Computed values

| Formula | Space group | System | Method | Remark | Result |
|---|---|---|---|---|---|
| La1 Te2 | #28 | r²SCAN meta-GGA geometry, axes labelled c, a, b from longest to shortest | LAK + Boltzmann transport with a constant mean free path | not checked against measurements; without dispersion, so weakly bound layers or chains may lie too far apart; its Fermi surface is small, so slight doping could change this greatly | transverse orbital magnetoresistance Δρ/ρ (averaged over three axes, with field times mean free path at 100 T nm) 8.3 %; transverse orbital magnetoresistance Δρ/ρ (averaged over three axes, with field times mean free path at 1000 T nm) 210 %; longitudinal orbital magnetoresistance Δρ/ρ (averaged over three axes, with field times mean free path at 100 T nm) 0.24 %; longitudinal orbital magnetoresistance Δρ/ρ (averaged over three axes, with field times mean free path at 1000 T nm) 2.5 % |
| GaCl3 adsorbed on α-cristobalite SiO2(101) with 4.9 single silanols per nm² | - | coverage 0.61 per nm², intact | r2SCAN+rVV10 | - | net Bader charge on the adsorbate -0.05 e; vacuum level shift on adsorption 0.46 eV |
| dimerized Si(100) slab (2×1 reconstruction, one terminal H per dimer atom) | - | band of the umbrella of CH3 bonded to O (mixed with the antisymmetric deformation of CH3 bonded to O; 3 modes per cell) at the reacting site after the step Si-H* + Si(nPr)(OMe)3 → Si-Si(nPr)(OMe)2* + MeOH, lateral cell size 1.2 nm² | DFT-PBEsol | the product may have lower forms | harmonic wavenumber (intensity-weighted mean) 1395 cm-1 |
| third transition state in the aqueous cleavage of the Ti-N bond of Ti(OH)3-NH2 (a cluster model of the oxidised surface of a nitride of Ti) by H2O2 (keeping its O-O bond) | - | 3 further explicit waters, etchant at 1 mol/L, a path on which the metal first binds the new group; at this point: Ti-O forms and H transfer | B3LYP-D4/C-PCM | - | Ti-N distance (bond to the leaving group) 2.236 Å; magnitude of the imaginary frequency 572 cm-1; Ti-O distance (forming bond) 2.002 Å; angle between the forming bond and the bond to the leaving group 123 degrees |
| Al1 C1 Ti2 | #194 | interstitial Si (Si_i) diffusion | HSE06 on r2SCAN geometries | not checked against measurements; a hybrid on so coarse a k-mesh is unreliable in a metal | migration barrier (within the (001) plane) 0.25 eV |
| Al(CH3)/Cu(111) | - | simulation cell of 0.9 nm² in the surface plane | RPBE//rev-vdW-DF2 | not checked against measurements; the surface itself rearranges; at best metastable in rev-vdW-DF2 | mean formation energy per adsorbate (12.2 per nm², against Al(s), CH4(g) and H2(g)) 1.18 eV |
| HF2⁻-induced Si–Si cleavage of SiH2(OH)-SiH2OH in water (cluster model for Si) | - | 3 additional explicit H₂O, etchant at 1 mol L⁻¹, alternative pathway (associative) rather than the lowest found | r2SCAN-D4/SMD//B3LYP-D4 | this method missed its lab check | Gibbs energy barrier at 25 °C (largest rise from the reactants or any minimum reached first) 71.3 kJ/mol |
| polar orthorhombic (Pca21) Hf0.5Zr0.5O2 with Ca on 3.12% of the cation sites and compensating vacancies on 1.56% of the O sites | - | (001) film, +2% biaxial strain, Zr16Hf15CaO63 SQS cell, homogeneous polarization switching via Pbcm with O crossing the cation planes | DFT (LDA) | the same calculation in r2SCAN+rVV10 missed its lab check; real films switch at far lower fields | intrinsic coercive field from the path's steepest slope (forward) 16.2 MV/cm; intrinsic coercive field from the path's steepest slope (backward) 16.3 MV/cm |
| the aqueous cleavage of the Si-N bond of Si(NH2)F2-NH2 (a cluster model of silicon nitride) by H3PO4 | - | 3 further explicit waters, etchant at 1 mol/L, associative path | ωB97M-V/SMD//B3LYP-D4 | this method missed its lab check | electronic energy of the third transition state relative to the separated reactants (H transfer) -89.5 kJ/mol; electronic energy of the fourth intermediate relative to the separated reactants (adduct) -138.9 kJ/mol; electronic energy of the fourth transition state relative to the separated reactants (Si-O forms) -122.7 kJ/mol; electronic energy of the fifth intermediate relative to the separated reactants (adduct) -166.4 kJ/mol; electronic energy of the fifth transition state relative to the separated reactants (2 H transfers) -159.5 kJ/mol; electronic energy of the sixth intermediate relative to the separated reactants (adduct) -181.9 kJ/mol |
| gas-phase reaction MoHCl4 → MoCl3 + HCl | - | - | PBE0-D3(BJ) | - | magnitude of the transition state's imaginary frequency 509 cm-1; Mo-H distance in the transition state (breaking bond) 2.242 Å; Mo-Cl distance in the transition state (breaking bond) 2.656 Å; Cl-H distance in the transition state (forming bond) 1.326 Å |
| bare amorphous InGaZnO4 | - | O atom (bonded to H and O, and to Zn of the surface; donating an H bond to O) of intact adsorbed H2O2, coverage 0.86 per nm² | r2SCAN ΔSCF on r2SCAN+rVV10 geometries | not checked against measurements; one small patch, and a learned potential made the glass; at best metastable, as a reacted form is lower | initial-state part of the O 1s shift (relative to O bonded to H and O in gaseous H2O2) 1.10 eV |
| Pca2_1 ZrO2 (100) slab in vacuum (6 cation layers) | - | P ∥ c, 1 HCl(ads) per face, 26 Å² cell | HSE06 on r2SCAN+rVV10 geometries | not checked against measurements; sensitive to the arrangement of H | magnitude of the difference between its faces' vacuum levels 0.00 eV; change in ionisation energy from the bare film (from the bulk band edge, mean of both faces) 0.65 eV |
| acac adsorbed on Al-terminated θ-CuAl2(001) precovered with 10.9 O per nm² | - | 1.83 nm² cell, acac: acetylacetonate | RPBE//rev-vdW-DF2 | the same calculation in rev-vdW-DF2 missed its lab check on clean surfaces; the surface itself rearranges; the layer rearranges into a higher form than its reference, and a lower one may exist; an adsorbed state may be short-lived; the layer has a lower arrangement that the search missed | formation energy (against CH4(g), H2O(g) and H2(g)) 4.84 eV |
| 1T-ZrS2 monolayer, free-standing, with one top-side S point vacancy and one Ni atom | - | at the top of the penetration barrier | r2SCAN+rVV10 | - | height above the sheet's mid-plane 0.37 Å; Bader charge of Ni -0.41 e; Hirshfeld moment of Ni 0.00 μB; net spin moment 0 μB; shortest Ni-S distance 2.37 Å; shortest Ni-Zr distance 2.41 Å |
| wurtzite GaN | - | interstitial N (N_i), charge 0, spin 1/2, about Cs symmetry, nucleus: Ga with 4 N at 1.88 to 1.94 Å, 1.88 Å from the atom with the most spin | DFT-HSE06 | the isotropic part lacks core polarization | principal ⁶⁹Ga hyperfine value (smallest in size) -73.9 MHz; principal ⁶⁹Ga hyperfine value (middle in size) -75.9 MHz; principal ⁶⁹Ga hyperfine value (largest in size) -80.5 MHz |
| Hf0.5Zr0.5O2, polar orthorhombic Pca21 structure, O sublattice 3.12% vacant with no charge compensation | - | (111) film, ε_xx = ε_yy = -2%, single SQS cell (Hf16Zr16O62) | r2SCAN+rVV10 | - | volume per cation site 32.56 Å³; mean polar displacement of the anions from their fluorite sites 0.320 Å; mean in-plane stress (positive if tensile) -8.5 GPa |
| SiF(CH3)3 adsorbed on W(110) | - | - | rev-vdW-DF2 | this method missed its lab check | adsorption energy (negative if bound) -0.54 eV; formation energy (against CH4(g), SiH4(g), HF(g) and H2(g)) -1.24 eV |
| Hf1 Si1 | #62 | (011) face, outer planes as cut: Hf2/Hf2/Si2/Si2 at depths of 0.0/0.8/1.6/2.2 Å, axes: 6.9 × 3.8 × 5.2 Å | RPBE//rev-vdW-DF2 | not checked against measurements | surface energy (at mid-range chemical potentials) 2.6 J/m² |
| hydrogen interstitial close to the amorphous Al2O3/amorphous InGa3Zn2O8 interface | - | host a-InGa3Zn2O8, depth from interface 1: 0.9 Å, bonded neighbors: 1 O at q = +1, 1 Ga and 1 Zn at q = -1, Fermi level: VBM of a-InGa3Zn2O8, reservoir: H2 molecules | DFT-HSE06 | one site in one model; its depth differs with its charge; not checked against measurements | formation energy (charge -1) 3.94 eV |
| elementary step CCHO* + * → HCO* + C* on Ir(111) | - | - | optB88-vdW//rev-vdW-DF2 | the same calculation in rev-vdW-DF2 missed its lab check | activation barrier from the adsorbed reactant 0.74 eV |
| Si vacancy on Si-terminated fluorite CoSi2(311) | - | bulk-truncated surface, most stable termination | DFT-PBEsol | not checked against measurements; this ideal face wouldn't be stable in equilibrium | effective formation energy (against the bulk, stoichiometric crystal at 300 °C) 0.50 eV |
| the aqueous oxidation of the Si-Si bond of Si(OH)3-SiH2BH3⁻ (a cluster model of boron-doped silicon) by H2O2 | - | 3 further explicit waters, etchant at 1 mol/L, an alternative to the lowest path found, one-step oxidation | r2SCAN-D4/SMD//B3LYP-D4 | this method missed its lab check | Gibbs energy barrier at 25 °C (largest rise from the reactants or any minimum reached first) 65.2 kJ/mol |
| amorphous InGaZnO_x (In/Ga/Zn molar ratio 1/4/1) | - | Ga atom (neighbours O at 1.85, 1.86 and 1.88 Å; nearest metal Ga at 2.92 Å; 1.64 Å from the defect) with the most spin in its sphere at an O vacancy (charge +1; the missing O was bonded to 3 Ga; nearest metals Ga at 1.6 Å, Ga at 1.8 Å, Ga at 2.4 Å, Ga at 3.6 Å and Ga at 3.7 Å) | DFT-r2SCAN | a learned potential made the glass; this form is never the stable one in HSE06 | net s spin on the atom (in its PAW sphere) 0.070 electrons; net p spin on the atom (in its PAW sphere) 0.089 electrons; net d spin on the atom (in its PAW sphere) 0.012 electrons |
| third transition state in the aqueous cleavage of the Si-N bond of Si(NH2)3-NHSiH3 (a cluster model of silicon nitride) by F⁻ | - | 3 further explicit waters, etchant at 1 mol/L, associative path; at this point: Si-N breaks | ωB97M-V/SMD//B3LYP-D4 | - | Si-N Wiberg bond order (bond to the leaving group) 0.21; intrinsic atomic orbital charge on the central Si 1.80 e; intrinsic atomic orbital charge on the leaving N -0.99 e |